DFT results

LDA gives Sn4PbSe5(100) (space group C2/m) (12.2-Å-thick slab) (remark: doubtful: it includes the strain energy of another functional's geometry) a surface energy of 0.47 J/m².
HSE06 gives ZnAu(001) (space group P213) (7.5-Å-thick slab) (remark: doubtful: it includes the strain energy of another functional's geometry) a surface energy of 0.82 J/m².
PET-OMAD-S (machine-learned potential) gives MoTi3(110) (space group Imma) (9.0-Å-thick slab) a surface energy of 1.87 J/m².
SevenNet-l3i5 (machine-learned potential) gives Ca2AsH(100) (space group P4/nmm) (10.9-Å-thick slab) a surface energy of 0.46 J/m².
PBEsol predicts that the (100) surface of La2Ni2Ga (space group Cmmm) (7.9 Å film) has a surface energy of 1.23 J/m².
r²SCAN+SOC predicts that NbK2Cl6(10-10) (space group P-3m1) (11.9-Å-thick slab) has a surface energy of 0.12 J/m².
optB86b-vdW predicts that BiAgSr2(110) (space group Fm-3m) (14.0-Å-thick slab) (remark: doubtful: it includes the strain energy of another functional's geometry) has a surface energy of 0.64 J/m².
r²SCAN gives the (0001) surface of Mo2Cr (space group P-3m1) (13.2 Å film) a surface energy of 3.11 J/m².